DFT results

With r2SCAN meta-GGA, we obtain for the (v_Ge–Al_Ge) defect complex in germanium (Ge) (ground-state configuration in each charge state) a relaxation volume for q = -3, EF at the VBM of -25.3 Å³, a relaxation volume of the defect with charge -3, electron chemical potential at the CBM of -47.7 Å³, a dΔE_f/dε for (001) in-plane biaxial strain (positive in tension), q = -3, εF = 0 at the VBM of 148 meV/%, a rate of change of the formation energy with uniaxial-stress tensile strain along [110], q = -3, Fermi energy at the valence band edge, lowest value over orientations of -2 meV/% and an upper limit over orientations of the formation energy vs. tensile strain slope, uniaxial stress along [110], charge -3, Fermi energy at the valence band edge of 147 meV/%.

Calculations on the (P_Si–N_O) defect complex in zircon-type ZrSiO4 (ground-state configuration in each charge state) with r2SCAN meta-GGA (remark: not checked against measurements) yield a relaxation volume for q = -2, EF at the VBM of 8.5 Å³, a relaxation volume of the defect with charge -2, electron chemical potential at the CBM of -0.3 Å³, a dΔE_f/dε for (001) in-plane biaxial strain (positive in tension), q = -2, εF = 0 at the VBM of -40 meV/%, a rate of change of the formation energy with uniaxial-stress tensile strain along [100], q = -2, Fermi energy at the valence band edge, lowest value over orientations of -25 meV/% and an upper limit over orientations of the formation energy vs. tensile strain slope, uniaxial stress along [100], charge -2, Fermi energy at the valence band edge of -14 meV/%.

With r2SCAN meta-GGA, we obtain for Ar bound to the N vacancy in tantalum nitride (TaN) (P-62m, No. 189) (Ar coordinated by 5 Ta and 4 N) (remark: rough, from a coarse k-mesh) an Ω_rel of 13.0 Å³.

Calculations on the (Zr_Al–Zr_Al) defect complex in aluminum nitride (AlN) (ground-state configuration in each charge state) with HSE06 hybrid DFT (remark: not checked against measurements) yield a relaxation volume for q = -1, EF at the VBM of 18.7 Å³, a relaxation volume of the defect with charge -1, electron chemical potential at the CBM of 11.7 Å³, a dΔE_f/dε for (001) in-plane biaxial strain (positive in tension), q = -1, εF = 0 at the VBM of -681 meV/%, a rate of change of the formation energy with uniaxial-stress tensile strain along [100], q = -1, Fermi energy at the valence band edge, lowest value over orientations of -273 meV/% and an upper limit over orientations of the formation energy vs. tensile strain slope, uniaxial stress along [100], charge -1, Fermi energy at the valence band edge of -226 meV/%.

With DD-r2SCAN, we obtain for the (Mn_Ga–Ca_Ga) defect complex in gallium nitride (GaN) (ground-state configuration in each charge state) (remark: not checked against measurements) an Ω_rel at q = 0 of 10.0 Å³, a rate of change of formation energy with (001) in-plane biaxial tensile strain at charge 0 of -276 meV/%, a minimum ∂E_form/∂ε over orientations, uniaxial tension along [100] with lateral relaxation, charge state 0 of -123 meV/% and a highest slope of formation energy vs. tensile strain among defect orientations, uniaxial stress along [100], charge 0 of -78 meV/%.

Calculations on Mn on Ga's site in zinc-blende GaSb (F-43m) (in its lowest form at each charge) with HSE06 hybrid DFT (remark: not checked against measurements) yield a relaxation volume for q = -1, EF at the VBM of 5.2 Å³, a relaxation volume of the defect with charge -1, electron chemical potential at the CBM of -19.3 Å³, a dΔE_f/dε for (001) in-plane biaxial strain (positive in tension), q = -1, εF = 0 at the VBM of -20 meV/% and a formation energy strain slope, uniaxial tension ∥ [110], q = -1, EF − E_VBM = 0 of -10 meV/%.

With HSE06 hybrid DFT, we obtain for La on Zr's site next to N on O's site in monoclinic ZrO2 (P21/c) (in its lowest form at each charge) (remark: not checked against measurements) an Ω_rel at q = 0 of 14.9 Å³, a rate of change of formation energy with (001) in-plane biaxial tensile strain at charge 0 of -230 meV/% and a strain coefficient of the formation energy for uniaxial stress along [100], tension positive, charge state q = 0 of -39 meV/%.

Calculations on the (O_i–Ge_Si) defect complex in α-quartz silica (P3_221, No. 154) (ground-state configuration in each charge state) with r2SCAN meta-GGA (remark: not checked against measurements) yield a relaxation volume for q = -2, EF at the VBM of 35.1 Å³, a relaxation volume of the defect with charge -2, electron chemical potential at the CBM of 5.3 Å³, a dΔE_f/dε for (001) in-plane biaxial strain (positive in tension), q = -2, εF = 0 at the VBM of -211 meV/%, a rate of change of the formation energy with uniaxial-stress tensile strain along [100], q = -2, Fermi energy at the valence band edge, lowest value over orientations of -115 meV/% and an upper limit over orientations of the formation energy vs. tensile strain slope, uniaxial stress along [100], charge -2, Fermi energy at the valence band edge of -73 meV/%.

Calculations on Ga on Mg's site next to Na on Mg's site in MgO (Fm-3m) (in its lowest form at each charge) with DD-r2SCAN (remark: not checked against measurements) yield an Ω_rel at q = 0 of 3.0 Å³, a (dE_f/dε_∥)_min over orientations, (001) biaxial strain, tension positive, q = 0 of -50 meV/%, an upper bound over defect orientations of the formation energy change per unit tensile biaxial strain in the (001) plane, defect charge 0 of -41 meV/%, a minimum ∂E_form/∂ε over orientations, uniaxial tension along [110] with lateral relaxation, charge state 0 of -27 meV/% and a highest slope of formation energy vs. tensile strain among defect orientations, uniaxial stress along [110], charge 0 of -12 meV/%.

With GGA-PBEsol, we obtain for interstitial Si in BN (F-43m) (in the lowest form on its migration path) (remark: a rival form or path lies close; not checked against measurements) a relaxation volume for q = +2, EF at the VBM of 18.3 Å³ and a relaxation volume of the defect with charge +2, electron chemical potential at the CBM of 19.2 Å³.

With HSE06 hybrid DFT, we obtain for the (v_Ga–Te_P) defect complex in gallium phosphide (GaP) (ground-state configuration in each charge state) (remark: not checked against measurements) a relaxation volume for q = -2, EF at the VBM of -1.3 Å³, a relaxation volume of the defect with charge -2, electron chemical potential at the CBM of 5.2 Å³, a dΔE_f/dε for (001) in-plane biaxial strain (positive in tension), q = -2, εF = 0 at the VBM of 8 meV/%, a rate of change of the formation energy with uniaxial-stress tensile strain along [110], q = -2, Fermi energy at the valence band edge, lowest value over orientations of -7 meV/% and an upper limit over orientations of the formation energy vs. tensile strain slope, uniaxial stress along [110], charge -2, Fermi energy at the valence band edge of 15 meV/%.

Calculations on Zn on Si's site next to Zn on Si's site in diamond cubic Si (Fd-3m) (in its lowest form at each charge) with r2SCAN meta-GGA (remark: the spin is unsure) yield an Ω_rel at q = 0 of 4.7 Å³, a rate of change of formation energy with (001) in-plane biaxial tensile strain at charge 0 of -36 meV/%, a minimum ∂E_form/∂ε over orientations, uniaxial tension along [110] with lateral relaxation, charge state 0 of -48 meV/% and a highest slope of formation energy vs. tensile strain among defect orientations, uniaxial stress along [110], charge 0 of 15 meV/%.

With r2SCAN meta-GGA, we obtain for Fe_C in cubic diamond (carbon) (ground-state configuration in each charge state) a relaxation volume for q = -1, EF at the VBM of 8.7 Å³, a relaxation volume of the defect with charge -1, electron chemical potential at the CBM of 7.9 Å³, a dΔE_f/dε for (001) in-plane biaxial strain (positive in tension), q = -1, εF = 0 at the VBM of -437 meV/%, a rate of change of the formation energy with uniaxial-stress tensile strain along [110], q = -1, Fermi energy at the valence band edge, lowest value over orientations of -251 meV/% and an upper limit over orientations of the formation energy vs. tensile strain slope, uniaxial stress along [110], charge -1, Fermi energy at the valence band edge of -181 meV/%.

With HSE06 hybrid DFT, we obtain for Co_i in quartz-type germanium dioxide (at the global minimum of its migration energy profile) (remark: a rival form or path lies close; not checked against measurements) a relaxation volume for q = +2, EF at the VBM of 6.7 Å³ and a relaxation volume of the defect with charge +2, electron chemical potential at the CBM of 24.6 Å³.

Calculations on the (v_Hf–Si_Hf) defect complex in zircon-type hafnium silicate (ground-state configuration in each charge state) with r2SCAN meta-GGA (remark: not checked against measurements) yield a relaxation volume for q = -2, EF at the VBM of 7.7 Å³, a relaxation volume of the defect with charge -2, electron chemical potential at the CBM of -0.2 Å³, a dΔE_f/dε for (001) in-plane biaxial strain (positive in tension), q = -2, εF = 0 at the VBM of -16 meV/%, a rate of change of the formation energy with uniaxial-stress tensile strain along [100], q = -2, Fermi energy at the valence band edge, lowest value over orientations of -53 meV/% and an upper limit over orientations of the formation energy vs. tensile strain slope, uniaxial stress along [100], charge -2, Fermi energy at the valence band edge of 38 meV/%.

Calculations on Y on Hf's site next to a vacancy of O in HfO2 (Pca21) (in its lowest form at each charge) with HSE06 hybrid DFT (remark: not checked against measurements) yield a relaxation volume for q = -1, EF at the VBM of 4.8 Å³, a relaxation volume of the defect with charge -1, electron chemical potential at the CBM of 3.4 Å³, a dΔE_f/dε for (001) in-plane biaxial strain (positive in tension), q = -1, εF = 0 at the VBM of -101 meV/% and a formation energy strain slope, uniaxial tension ∥ [100], q = -1, EF − E_VBM = 0 of -2 meV/%.

Calculations on the (v_P–C_P) defect complex in indium phosphide (InP) (ground-state configuration in each charge state) with HSE06 hybrid DFT yield an Ω_rel at q = 0 of -30.2 Å³, a (dE_f/dε_∥)_min over orientations, (001) biaxial strain, tension positive, q = 0 of 85 meV/%, an upper bound over defect orientations of the formation energy change per unit tensile biaxial strain in the (001) plane, defect charge 0 of 166 meV/%, a minimum ∂E_form/∂ε over orientations, uniaxial tension along [110] with lateral relaxation, charge state 0 of 26 meV/% and a highest slope of formation energy vs. tensile strain among defect orientations, uniaxial stress along [110], charge 0 of 126 meV/%.

Calculations on Al on Si's site next to a vacancy of N in Si2N2O (Cmc21) (in its lowest form at each charge) with r2SCAN meta-GGA (remark: not checked against measurements) yield an Ω_rel at q = 0 of -0.4 Å³, a rate of change of formation energy with (001) in-plane biaxial tensile strain at charge 0 of -33 meV/% and a strain coefficient of the formation energy for uniaxial stress along [100], tension positive, charge state q = 0 of -27 meV/%.

Calculations on the (N_O–Mg_Al) defect complex in theta-alumina (ground-state configuration in each charge state) with DD-r2SCAN (remark: the pair may not be bound; not checked against measurements) yield a relaxation volume for q = -1, EF at the VBM of 7.6 Å³ and a relaxation volume of the defect with charge -1, electron chemical potential at the CBM of 0.4 Å³.

Calculations on Sc on Si's site in 3C-SiC (F-43m) (in its lowest form at each charge) with DD-r2SCAN (remark: not checked against measurements) yield an Ω_rel at q = 0 of 9.5 Å³, a rate of change of formation energy with (001) in-plane biaxial tensile strain at charge 0 of -187 meV/%, a minimum ∂E_form/∂ε over orientations, uniaxial tension along [110] with lateral relaxation, charge state 0 of -101 meV/% and a highest slope of formation energy vs. tensile strain among defect orientations, uniaxial stress along [110], charge 0 of -97 meV/%.

With r2SCAN meta-GGA, we obtain for interstitial C next to a vacancy of V in Al3V (I4/mmm) (D022 structure) (remark: probably only metastable against splitting into two defects) a relaxation volume in a 256-site supercell of 6.1 Å³, a d_min(defect–Al) of 1.95 Å and an offset of the C atom from the centre of the vacant lattice site of 1.85 Å.

Calculations on the (v_O–Zr_Sc) defect complex in cubic scandium oxide (Ia-3, No. 206) (ground-state configuration in each charge state) with r2SCAN meta-GGA (remark: not checked against measurements) yield a relaxation volume for q = +1, EF at the VBM of 1.9 Å³, a relaxation volume of the defect with charge +1, electron chemical potential at the CBM of 3.2 Å³, a (dE_f/dε_∥)_min over orientations, (001) biaxial strain, tension positive, q = +1, EF = E_VBM of -37 meV/%, an upper bound over defect orientations of the formation energy change per unit tensile biaxial strain in the (001) plane, charge +1, Fermi level at VBM of -11 meV/%, a rate of change of the formation energy with uniaxial-stress tensile strain along [110], q = +1, Fermi energy at the valence band edge, lowest value over orientations of -17 meV/% and an upper limit over orientations of the formation energy vs. tensile strain slope, uniaxial stress along [110], charge +1, Fermi energy at the valence band edge of 2 meV/%.

Calculations on N trapped at a vacancy of Si in Ti5Si3 (P63/mcm) (N next to 4 Ti) with r2SCAN meta-GGA (remark: rough, from a coarse k-mesh) yield an Ω_rel of -8.8 Å³.

Calculations on Ar_i in tantalum carbide (TaC) (Fm-3m, No. 225) (another low-energy configuration, substitutional Ar on the C sublattice with the ejected C left off-lattice, Ar with 6 Ta and 6 C neighbors and 0.40 Å from the closest C site of the perfect crystal) with r2SCAN meta-GGA (remark: rough, from a coarse k-mesh) yield an Ω_rel of 22.9 Å³.

With r2SCAN meta-GGA, we obtain for the (Si_Y–N_O) defect complex in cubic yttrium oxide (Ia-3, No. 206) (ground-state configuration in each charge state) (remark: not checked against measurements) a relaxation volume for q = -2, EF at the VBM of 2.5 Å³, a relaxation volume of the defect with charge -2, electron chemical potential at the CBM of -6.2 Å³, a (dE_f/dε_∥)_min over orientations, (001) biaxial strain, tension positive, q = -2, EF = E_VBM of -34 meV/%, an upper bound over defect orientations of the formation energy change per unit tensile biaxial strain in the (001) plane, charge -2, Fermi level at VBM of -9 meV/%, a rate of change of the formation energy with uniaxial-stress tensile strain along [110], q = -2, Fermi energy at the valence band edge, lowest value over orientations of -76 meV/% and an upper limit over orientations of the formation energy vs. tensile strain slope, uniaxial stress along [110], charge -2, Fermi energy at the valence band edge of 59 meV/%.

Calculations on B on Be's site next to F on O's site in wurtzite BeO (P63mc) (in its lowest form at each charge) with HSE06 hybrid DFT (remark: not checked against measurements) yield a relaxation volume for q = +1, EF at the VBM of 3.0 Å³, a relaxation volume of the defect with charge +1, electron chemical potential at the CBM of 11.0 Å³, a dΔE_f/dε for (001) in-plane biaxial strain (positive in tension), q = +1, εF = 0 at the VBM of -50 meV/%, a rate of change of the formation energy with uniaxial-stress tensile strain along [100], q = +1, Fermi energy at the valence band edge, lowest value over orientations of -51 meV/% and an upper limit over orientations of the formation energy vs. tensile strain slope, uniaxial stress along [100], charge +1, Fermi energy at the valence band edge of 46 meV/%.

Calculations on P trapped at a vacancy of Al in TiAl3 (I4/mmm) (the lowest of the inequivalent Al sites, P next to 4 Ti and 8 Al) with r2SCAN meta-GGA (remark: rough, from a coarse k-mesh) yield an Ω_rel of -5.3 Å³.

With HSE06 hybrid DFT, we obtain for the (H_i–Al_Zn) defect complex in zinc-blende ZnS (ground-state configuration in each charge state) (remark: not checked against measurements) an Ω_rel at q = 0 of 0.7 Å³, a rate of change of formation energy with (001) in-plane biaxial tensile strain at charge 0 of -3 meV/%, a minimum ∂E_form/∂ε over orientations, uniaxial tension along [110] with lateral relaxation, charge state 0 of -13 meV/% and a highest slope of formation energy vs. tensile strain among defect orientations, uniaxial stress along [110], charge 0 of 10 meV/%.

Calculations on Ag on Zn's site next to a vacancy of Zn in wurtzite ZnO (P63mc) (in its lowest form at each charge) with HSE06 hybrid DFT (remark: not checked against measurements) yield an Ω_rel at q = 0 of 4.5 Å³, a rate of change of formation energy with (001) in-plane biaxial tensile strain at charge 0 of -59 meV/%, a minimum ∂E_form/∂ε over orientations, uniaxial tension along [100] with lateral relaxation, charge state 0 of -41 meV/% and a highest slope of formation energy vs. tensile strain among defect orientations, uniaxial stress along [100], charge 0 of -4 meV/%.

Calculations on the (Si_Ga–Mg_Ga) defect complex in gallium arsenide (GaAs) (ground-state configuration in each charge state) with DD-r2SCAN yield an Ω_rel at q = 0 of 3.8 Å³, a (dE_f/dε_∥)_min over orientations, (001) biaxial strain, tension positive, q = 0 of -28 meV/%, an upper bound over defect orientations of the formation energy change per unit tensile biaxial strain in the (001) plane, defect charge 0 of -17 meV/%, a minimum ∂E_form/∂ε over orientations, uniaxial tension along [110] with lateral relaxation, charge state 0 of -15 meV/% and a highest slope of formation energy vs. tensile strain among defect orientations, uniaxial stress along [110], charge 0 of -7 meV/%.

With HSE06 hybrid DFT, we obtain for a vacancy of Cd next to a vacancy of Te in zinc-blende CdTe (F-43m) (in its lowest form at each charge) (remark: not checked against measurements) a relaxation volume for q = +2, EF at the VBM of 28.9 Å³, a relaxation volume of the defect with charge +2, electron chemical potential at the CBM of 56.5 Å³, a (dE_f/dε_∥)_min over orientations, (001) biaxial strain, tension positive, q = +2, EF = E_VBM of -77 meV/%, an upper bound over defect orientations of the formation energy change per unit tensile biaxial strain in the (001) plane, charge +2, Fermi level at VBM of 3 meV/%, a rate of change of the formation energy with uniaxial-stress tensile strain along [110], q = +2, Fermi energy at the valence band edge, lowest value over orientations of -45 meV/% and an upper limit over orientations of the formation energy vs. tensile strain slope, uniaxial stress along [110], charge +2, Fermi energy at the valence band edge of 13 meV/%.

Calculations on B_i in dititanium nitride (Ti2N) (P4_2/mnm, No. 136) (another low-energy configuration, substitutional B on the N sublattice with the ejected N left off-lattice, B with 6 Ti and 1 N neighbors and 0.18 Å from the closest N site of the perfect crystal) with r2SCAN meta-GGA (remark: rough, from a coarse k-mesh) yield an Ω_rel of 7.4 Å³.